We ran r2SCAN+rVV10 on Ta$_{2}$SiO$_{7}$ in Cccm, no. 66 and found that its net magnetic moment μ is 0.00 μ_B/atom.